Simulation summary

| Formula | System | Method | Remark | Result |
|---|---|---|---|---|
| O-deficient site (V_O) with added H close to the a-SiO2/a-InGaZnO4 interface | 0.8 Å into the amorphous InGaZnO4 from interface 1 | r2SCAN | one site in one model; a lower structure may be missing; the passivant doesn't stay bonded at the defect; includes a wider rearrangement of the stack; not checked against measurements | energy change on passivation, atoms exchanged with H2 molecules, Fermi level at midgap of amorphous InGaZnO4 (negative if exothermic) -1.79 eV |
| an N dangling bond (backed by two Si) with added H near the interface of Si3N4 on Si(001) | 0.7 Å into the Si from interface 1 | r2SCAN | one site in one model; a lower structure may be missing; the same calculation in HSE06 missed its lab check | energy of the passivation reaction with respect to free H2 molecules, for a Fermi level at the center of the Si bandgap (negative values exothermic) -1.20 eV |
| P on Si's site with added H near the interface of HfO2/SiO2 on Si0.75Ge0.25(001) strained to Si | 3.1 Å into the Si0.75Ge0.25 from interface 1, the upper (001) face of Si0.75Ge0.25 against SiO2 | HSE06 | one site in one model; the passivant doesn't stay bonded at the defect; not checked against measurements | passivation energy ΔE_pass w.r.t. molecular H2 at EF − E_VBM = Eg/2 in Si0.75Ge0.25 (< 0 if exothermic) 0.62 eV |
| Si dangling bond (backed by two Si and one O) with added H near the interface of HfO2/SiO2 on Si(001) (model 2) | 0.6 Å into the Si from interface 1, the upper (001) face of Si against SiO2 | r2SCAN | one site in one model; a lower structure may be missing; the same calculation in HSE06 missed its lab check | energy of the passivation reaction with respect to free H2 molecules, for a Fermi level at the center of the Si bandgap (negative values exothermic) -1.33 eV |
| Sn on Ga's site with added H near the interface of amorphous Al2O3 on amorphous InGaZnO4 | 6.9 Å into the amorphous InGaZnO4 from interface 1 | HISS | one site in one model; includes a wider rearrangement of the stack; not checked against measurements | energy change on passivation, atoms exchanged with H2 molecules, Fermi level at midgap of amorphous InGaZnO4 (negative if exothermic) -2.35 eV |
| a Si dangling bond (backed by one Ge, one O and one Si) with added H near the interface of HfO2/SiO2 on Si0.5Ge0.5(001) strained to Si | 0.4 Å into the Si0.5Ge0.5 from interface 4, the lower (001) face of Si0.5Ge0.5 against SiO2 | r2SCAN | one site in one model; a lower structure may be missing; the same calculation in HSE06 missed its lab check | passivation energy ΔE_pass w.r.t. molecular H2 at EF − E_VBM = Eg/2 in Si0.5Ge0.5 (< 0 if exothermic) -1.32 eV |
| O-deficient site (V_O) with added H close to the a-Al2O3/a-InGaZn4O7 interface | 0.7 Å into the amorphous Al2O3 from interface 1 | HSE06 | one site in one model; includes a wider rearrangement of the stack; a lower structure may be missing; the passivant doesn't stay bonded at the defect; its depth differs with its charge; not checked against measurements | energy change on passivation, atoms exchanged with H2 molecules, Fermi level at midgap of amorphous InGaZn4O7 (negative if exothermic) -2.06 eV |
| O vacancy with added H near the interface of SiO2 on the polar faces of 4H-SiC | 0.9 Å into the amorphous SiO2 from interface 1, the Si face, (0001), of 4H-SiC against SiO2 | r2SCAN | one site in one model; the passivant doesn't stay bonded at the defect; not checked against measurements | passivation energy (negative if exothermic) relative to molecular H2, for EF at the 4H-SiC mid-gap 0.03 eV |